Crystal, Space group, Case, Method, Remark, Result
layered hexagonal (held flat) GaN with B on 4.17% of the cation sites, -, "clamped to the wurtzite phase's (0001) plane at -1% biaxial strain, one quasi-random Ga46B2N48 cell", r²SCAN+rVV10, not checked against measurements, lattice constant a 3.119 Å; lattice constant c 5.263 Å
gas-phase dissociative electron attachment e⁻ + HfCp(NH2) → HfCp⁻ + NH2, -, -, ωB97M-V//ωB97X-D3(BJ), not checked against measurements; spin-contaminated, thermochemical threshold energy at 0 K 4.29 eV
Al2Lu, "Fd-3m, No. 227", "anti-site disordering, S_LRO = 0.01, versus 1 for the ordered crystal and 0 for random site occupancy", PBEsol, "the lattice partly rebuilt itself on relaxing; a cell changed shape, which a film might not allow", density of states at the Fermi level 0.57 states/(eV atom); energy above the perfect crystal 0.267 eV/atom
"amorphous mixed oxide of indium, gallium and zinc in the atomic proportions 3:2:1", -, "O atom (bonded to 3 In and 1 Ga; 2.40 Å from the defect) at interstitial H (charge -1; as H on metal; nearest metals Ga at 1.8 Å, In at 2.0 Å, Zn at 2.4 Å, In at 2.5 Å and Ga at 2.8 Å)", r2SCAN, such values missed their lab check; a learned potential made the glass; usually not the lowest form at this charge; includes a lasting rearrangement of the glass, quadrupole coupling C_Q of ¹⁷O 2.14 MHz; field-gradient asymmetry η 0.54
gaseous SbCl5⁺, -, "doublet, cation of: antimony pentachloride", ωB97X-D3(BJ), -, shortest Sb-Cl distance (center to ligand) 2.223 Å; longest Sb-Cl distance (center to ligand) 3.330 Å; smallest Cl-Sb-Cl angle 71 degrees; largest Cl-Sb-Cl angle 177 degrees
isolated neutral Ar–Cs atom pair, -, "lowest state found, head-on (180° c.m. scattering), c.m. energies", scalar-relativistic Hartree-Fock, not checked against measurements, distance of closest approach (at 1000 eV) 0.603 Å; distance of closest approach (at 3000 eV) 0.4084 Å
Si (Fd-3m) with Ga on 0.463% of the Si sites (2.3×10²⁰ cm⁻³), -, "periodic array of neutral dopants, at the undoped r2SCAN lattice, no spin-orbit coupling", LAK on r²SCAN geometries, the same calculation in HSE06 missed its lab check, theoretical change in the band gap (undoped host with as many holes in jellium) 0.005 eV; optical effective mass (undoped host with as many holes in jellium) 0.349 m_e; unscreened plasma energy (undoped host with as many holes in jellium) 0.952 eV
"zinc interstitial in hydrogenated SiCN glass, 21 at.% hydrogen", -, "charge state 0, ground-state site in each structural model, averaged over models", r2SCAN, this method missed its lab check; the glass is a bond-switching model; the guest binds to a flaw of the glass in some cells, distance from Zn to its nearest atom 1.85 Å
"Mo(110)-(2×1)-O (θ = 1/2, 3-fold hollow sites)", -, "intact adsorbed C2H4, coverage 0.89 × 10¹⁴ cm⁻²", r²SCAN on r²SCAN+rVV10 geometries, a bond of the surface opens, work function with the adsorbate 4.78 eV
"Hf0.5Zr0.5O2 with the monoclinic P21/c structure, Sr acceptors on 3.12% of the cation sublattice, O-site vacancies (1.56%) providing charge compensation", -, "in-plane lattice fixed to the polar phase's (111) plane at +2% biaxial strain, most stable orientation of this phase, one Zr16Hf15SrO63 special quasirandom structure", PBEsol, not checked against measurements, shortest edge of the pseudocubic cell 4.957 Å; middle edge of the pseudocubic cell 5.126 Å; longest edge of the pseudocubic cell 5.326 Å
wurtzite-structure AlN with 8.33% of its cation sites occupied by La, -, "(0001) film, 0% biaxial strain, Al44La4N48 SQS cell, homogeneous polarization switching via the h-BN-like structure", r²SCAN+rVV10, -, mean travel of the anions relative to the cations 1.189 Å; effective charge of an anion over its travel -2.97 e
bare Cu(111) slab, -, "full inhibitor layer of HCOOH (bound by HCOOH → CHO2* + ½ H2), supercell area 1.48 nm², surface density 6.7 molecules per nm²", r²SCAN+rVV10, -, diameter of the widest opening once the most weakly held molecule is removed 3.0 Å; fraction of the surface covered by the molecules' van der Waals spheres 0.92; diameter of the widest opening 0.9 Å; mean height of the molecules' top atoms above the surface 3.6 Å
Al(CH3CH(CH2)CH3)2* + RhCl3* → Al(CH3CH(CH2)CH3)2Cl* + RhCl2* on the Al/Rh-terminated RhAl(110) surface, -, -, rev-vdW-DF2, this method missed its lab check, activation barrier from the separately adsorbed reactants 0.67 eV
TiO2 in the anatase structure, -, "(001) film strained 50% of the way to the lattice of SrRuO3, space group I41/amd, the ideal anatase cell's axes a ≤ b", LDA, the same calculation in PBEsol on the r2SCAN+rVV10 structure missed its lab check, optical permittivity along a 6.94; optical permittivity along b 6.94; optical permittivity along c 6.40
isolated neutral Ne–V atom pair, -, "lowest state found, referenced to the free atoms", scalar-relativistic PBE0, not checked against measurements, interaction energy (0.125 Å apart) 11301.5 eV; interaction energy (0.15 Å apart) 8217.8 eV; interaction energy (0.2 Å apart) 4705.7 eV; interaction energy (0.25 Å apart) 2930.5 eV; interaction energy (0.3 Å apart) 1961.9 eV; interaction energy (0.35 Å apart) 1388.2 eV
ruthenium aluminide (RuAl), "Pm-3m, No. 221", "Ge substituting for Ru at the (110) antiphase boundary, shift vector 1/2[1-11], laterally offset from the ideal fault structure", r2SCAN, -, Bader charge of Ge (on the site nearest the fault plane) -0.72 e; distance from Ge to its nearest atom (on the site nearest the fault plane) 2.61 Å; distance from Ge to its nearest atom (far from the fault) 2.721 Å; relaxation volume (far from the fault) 3.1 Å³
Cu interstitial in a-Si3N4, -, midgap Fermi level, r2SCAN, not checked against measurements; a learned potential made the glass; the guest binds to a flaw of the glass in some cells, most stable charge state 1 e
H interstitial near the nitrided SiO2/4H-SiC interface on the polar (0001) and (000-1) faces, -, "4.9 Å into the 4H-SiC from interface 1, the Si face, (0001), of 4H-SiC against nitrided SiO2, bonded to 1 C + 1 Si at charge +1, bonded to 2 Si at charge -1, Fermi level at the VBM of 4H-SiC, against H2 molecules", HSE06, one site in one model; not checked against measurements, formation energy (charge +1) 0.20 eV; formation energy (charge 0) 2.97 eV
water-solvated [Ca(SO4)(H2O)5] complex, -, "pentagonal bipyramidal, singlet, ligand bound by 2 sulfuryl O; ligand, in any protonation state: sulfate", B3LYP-D4/C-PCM with 12 explicit outer waters, -, mean bond length from Ca to the ligand's sulfuryl O 2.468 Å; mean bond length from Ca to water 2.433 Å; number of hydrogen bonds donated to the outer waters 9; number of hydrogen bonds accepted from the outer waters 6
the reaction RuO4* → RuO3* + O* on Ru(0001) precovered with 5.9 O per nm², -, 1.02 nm² cell, RPBE//rev-vdW-DF2, no saddle was found on the path; the clean surface's value is doubtful; the top lies below the separated reactants or products, "energy of the proposed path's top less that on the clean surface, both relative to the gas 1.15 eV"
gas-phase dissociative ionization e⁻ + AlH(NEtMe) → Al(NEtMe)⁺ + H + 2 e⁻, -, -, B2GP-PLYP-D3(BJ)//ωB97X-D3(BJ), not checked against measurements, thermochemical threshold energy at 0 K 9.44 eV
hydroxyl-covered monoclinic HfO2(-111) with OH densities of 2.3 nm⁻² (terminal) and 2.3 nm⁻² (bridging), -, "surface Hf atom (bonded to 6 O, and to N of the adsorbate; 1.5 Å below the adsorbate-free surface's top heavy atom) beside intact adsorbed NEt3, coverage 0.76 × 10¹⁴ cm⁻²", r²SCAN ΔSCF on r²SCAN+rVV10 geometries, "its lab check passed, but had no case like this; its calibration, in a metal, may not carry over; less sure for a transition metal in a compound", "core-level Hf 4f7/2 binding energy (from the vacuum level of the adsorbate-free surface, calibrated to one measured line) 21.55 eV"
otherwise H-saturated Ge(001)(2×1), -, "reaction SiH3CH3(g) → SiH2CH3* + H* (dissociative adsorption) at the two atoms of one dimer (bare Ge and bare Ge), 2.56 nm² surface cell", r²SCAN+rVV10, not checked against measurements, adsorption energy before reaction (negative if bound) -0.49 eV; reaction energy (from the separated reactants to the product) -1.75 eV
F on O's site in amorphous Ga-Zn oxide (Ga:Zn = 1:5), -, "mean over sites, Fermi level at the conduction band minimum, against ½F2 and ½O2", r2SCAN, a learned potential made the glass; not checked against measurements, formation energy (charge +1) -0.80 eV
reaction SiHI3* → SiHI2* + I* on Ru/Si-terminated CsCl-type RuSi(110), -, -, rev-vdW-DF2, this method missed its lab check; it probably has a faster way to split; DFT didn't follow the whole path, activation barrier from the adsorbed reactant 0.06 eV; energy of the transition state relative to the gas-phase reactant -1.08 eV
"NMe2Pr adsorbed on hydroxylated α-Al2O3(0001), with 15.3 bridging OH per nm²", -, "molecular adsorption, coverage 0.73 nm⁻²", r²SCAN+rVV10, -, "shortest hydrogen bond (O-H···N, from the surface's H to the acceptor) 1.97 Å"
Ir(C2H4)Cp adsorbed on Ir(211), -, -, RPBE//rev-vdW-DF2, the same calculation in rev-vdW-DF2 missed its lab check, "formation energy (against Ir(s), CH4(g) and H2(g)) 7.56 eV"
amorphous InZnO_x (In/Zn = 1/3), -, "Zn atom (bonded to 5 O; 2.56 Å from the defect) at interstitial H (charge +1; as a hydroxyl; nearest metals Zn at 2.3 Å, Zn at 2.4 Å, Zn at 2.4 Å, Zn at 2.6 Å and Zn at 2.6 Å)", HSE06 on r²SCAN geometries, "such values missed their lab check; a learned potential made the glass; the sign means little, as η is near 1", quadrupole coupling C_Q of ⁶⁷Zn 9.8 MHz
Cd3In, "Pm-3m, No. 221", -, r²SCAN+SOC, not checked against measurements; the lattice has imaginary phonons at 295 K in one or more functionals, ballistic conductance per area (across the (001) plane) 0.875 ×10¹⁵ S/m²; ballistic conductance per area (across the (110) plane) 0.868 ×10¹⁵ S/m²; ballistic conductance per area (across the (111) plane) 0.856 ×10¹⁵ S/m²; ballistic conductance per area (mean over all planes) 0.865 ×10¹⁵ S/m²
gaseous MoH(CO)3, -, name: tricarbonylhydridomolybdenum, B2GP-PLYP-D3(BJ)//ωB97X-D3(BJ), not checked against measurements, vertical ionization energy 8.25 eV; adiabatic ionization energy 7.24 eV; vertical electron affinity 2.48 eV; adiabatic electron affinity 3.22 eV; anion vertical detachment energy 3.60 eV
"Re single atom on pristine 1T-phase PtSe2 monolayer, free-standing", -, -, HSE06+rVV10 on r²SCAN+rVV10 geometries, the same calculation in r2SCAN+rVV10 missed its lab check; a second code binds it more weakly, "binding energy (at its deepest site, against the free atom, positive if bound) 4.14 eV"
"GaN(0001) with three OH and one H2O per four top-layer Ga atoms, one on each", -, "etch step *Ga + *OH + HF(g) → *Ga-F + H2O(g) (HF turning OH into H2O), 1.05 nm² surface cell", r²SCAN+rVV10, "the polar slab has an unscreened field; the saddle covers only a later part of the step; the surface is metastable, as it has a lower form", Ga-F distance at the transition state (a bond that the reaction forms) 2.78 Å; O-H distance at the transition state (a bond that the reaction forms) 1.03 Å; F-H distance at the transition state (a bond that the reaction breaks) 1.39 Å; O-Ga distance at the transition state (a bond that the reaction breaks) 1.93 Å; lower bound on the transition state's imaginary frequency 116 cm-1